Calculated properties

crystal, system, theory, remark, 100 eV total electron ionisation (EI) cross-section [Å²], 200 eV total electron ionisation (EI) cross-section [Å²], 500 eV total electron ionisation (EI) cross-section [Å²], 1000 eV total electron ionisation (EI) cross-section [Å²]
gaseous WF2Cl4, name: tetrachlorodifluorotungsten, binary-encounter-Bethe (BEB) theory on G0W0 levels//ωB97X-D3(BJ), not checked against measurements, 19.3, 15.6, 9.31, 5.68
gaseous CuF(hfac), name: fluoro(hexafluoroacetylacetonato)copper, binary-encounter-Bethe (BEB) theory on Hartree-Fock orbitals with an ωB97M-V threshold, not checked against measurements, 17.3, 16.4, 11.1, 7.21
gaseous Ti(OMe)4, name: tetramethoxotitanium, binary-encounter-Bethe (BEB) theory on G0W0 levels//ωB97X-D3(BJ), not checked against measurements, 23.2, 19.2, 11.6, 7.13
gaseous CS2, name: carbon disulfide, binary-encounter-Bethe (BEB) theory on G0W0 levels//ωB97X-D3(BJ), not checked against measurements, 8.44, 6.37, 3.59, 2.14
gaseous CF3Br, name: bromotrifluoromethane, binary-encounter-Bethe (BEB) theory on G0W0 levels//ωB97X-D3(BJ), not checked against measurements, 8.51, 7.37, 4.67, 2.93
gaseous Si(OMe)3(OtBu), name: (tert-butoxy)trimethoxysilane, binary-encounter-Bethe (BEB) theory on G0W0 levels//ωB97X-D3(BJ), not checked against measurements, 29.7, 24.1, 14.4, 8.79
gaseous InH3(OH2), name: aquatrihydridoindium, binary-encounter-Bethe (BEB) theory on G0W0 levels//ωB97X-D3(BJ), not checked against measurements, 8.15, 6.72, 4.14, 2.58
gaseous Mo(CF3)Cl5, name: pentachloro(trifluoromethyl)molybdenum, binary-encounter-Bethe (BEB) theory on G0W0 levels//ωB97X-D3(BJ), not checked against measurements, 25.8, 20.9, 12.5, 7.66
gaseous GaH2(OMe), name: dihydrido(methoxo)gallium, binary-encounter-Bethe (BEB) theory on G0W0 levels//ωB97X-D3(BJ), not checked against measurements, 8.64, 7.20, 4.53, 2.87